First-principles data

Crystal  Symmetry  System  Theory  Remark  Result
Re  P63/mmc  free-standing 2.95 nm thick (10-11) film, 28 atomic layers, both faces Re-terminated and cut 0.35 Å above the next layer, 300 K, current along [1-210], by projection on atomic spheres  r2SCAN  -  G_layer/G_total (ballistic, layer 13 from the top) 3.2 %; G_layer/G_total (ballistic, layer 14 from the top) 3.1 %
amorphous SiO2 surface with 4.1 OH nm⁻²  -  etch step (*O)2SiF(OH) + HF(g) + NH3(g) → (*O)2SiF2 + H2O(g) + NH3(g) (HF replacing OH, with NH3 as the proton's relay), one Si at the site coordinated before the step to F at 1.59 Å and O at 1.59, 1.61 and 1.63 Å, 1.45 nm² simulation cell  rev-vdW-DF2//r2SCAN+rVV10  not checked against measurements; a proton is already shared or passed in the adsorbed state; one patch of a glass that a learned potential made; one site of one small amorphous model; the reference surface relaxed to a lower form; the surface is metastable, as it has a lower form  co-adsorption energy of both molecules before reaction (negative if bound) -1.57 eV
OH-terminated amorphous InGaZnO4 (6.9 OH nm⁻²)  -  band of the O-H stretch of hydrogen-bonded OH bonded to Ga and In (one mode per cell) at the reacting site before the step O-H* + O-SiMe2(NMe2)* → (O)2SiMe2* + HNMe2 (earlier: SiMe2(NMe2)2 binds at O-H and loses NMe2 as HNMe2), A_cell = 1.2 nm²  PBEsol  one small patch, and a learned potential made the glass  average length of the bonds undergoing the stretching vibration 1.065 Å
beta-gallium(III) oxide  C2/m  defect pair of an interstitial hydrogen atom and a titanium-for-gallium substitution (H_i–Ti_Ga), at the Ga site with 6 O neighbors (average distance 2.00 Å), spin moment 0 μB in the +2 charge state and 1 μB in the +1 charge state, with the +1 charge state in a metastable structure  r2SCAN  the pair isn't bound at some charges  ΔQ (+2/+1) 1.48 amu^½ Å; max. atomic displacement, +2/+1 0.12 Å
amorphous Ga-Zn-O with Ga:Zn = 1:2  -  Zn atom (bonded to 5 O; to 4 O without the defect; 3.69 Å from the defect) at an O vacancy (charge 0; the missing O was bonded to 3 Ga; nearest metals Ga at 1.4 Å, Ga at 1.7 Å, Ga at 2.4 Å, Zn at 3.4 Å and Zn at 3.7 Å)  r2SCAN  such values missed their lab check; a learned potential made the glass; includes a lasting rearrangement of the glass  ⁶⁷Zn quadrupolar coupling constant C_Q -15.4 MHz; EFG asymmetry parameter η 0.66
Ta(NtBu)(NEt2)3 adsorbed on bare Ti(0001)  -  coverage 0.64 per nm², intact  vdW-DF2  the same calculation in r2SCAN+rVV10 missed its lab check; at best metastable, as a reacted form is lower in r2SCAN+rVV10  E_ads (negative for stable adsorption) -0.96 eV
one H2 molecule on free-standing monolayer 1H-WS2 with a vacancy of one W and three of its S neighbours (cut from the upper face)  -  -  r2SCAN+rVV10  r2SCAN+rVV10 missed its lab check on the few such cases measured; the defect has reconstructed, with an atom moved to another site; the molecule can also react with the sheet  adsorption energy E_ads (upper-face physisorbed state, negative if bound) -0.063 eV
wurtzite GaN  P63mc  Be on Ga's site next to Ca on Ga's site, charge -1, spin 1/2, about C1 symmetry, nucleus: Ga with 4 N at 1.94 to 1.96 Å, 3.25 Å from the atom with the most spin  r2SCAN on HSE06 geometries  the isotropic part lacks core polarization; in a test radical the isotropic part was over 25% off the all-electron value  isotropic hf interaction constant a of ⁶⁹Ga -16.1 MHz; ⁶⁹Ga anisotropic hyperfine parameter b (A∥ = a + 2b) 0.75 MHz
interstitial O at the Σ5 (210)[001] symmetric tilt grain boundary in diamond-cubic Si  -  charge 0e, solute coverage 1/0.99 nm⁻²  r2SCAN + an RPA correction  not checked against measurements; the RPA isn't converged  impurity segregation energy at the preferred site with respect to an interstitial position in bulk Si (negative = exothermic) -0.83 eV
molybdenum monocarbide  P-6m2  gallium diffusion via vacancies, substituting for C, as a complex with a vacant C site  RPBE on r2SCAN geometries  not checked against measurements  impurity–vacancy binding energy (positive if attractive) 0.32 eV
Nb  Im-3m  free-standing 0.7 nm thick (110) film, 3 atomic layers, with 6.4 F atoms/nm² adsorbed in an ordered layer on the top face  r2SCAN  not checked against measurements  fluorine adsorption energy ΔE_ads per adatom (referenced to ½ F2, negative if favorable, without zero-point correction) -4.99 eV
IrO2  P42/mnm  interstitial Os  RPBE on r2SCAN geometries  not checked against measurements; it pushes an atom of Ir off its site  Os defect formation energy (reference: elemental bulk Os) 5.59 eV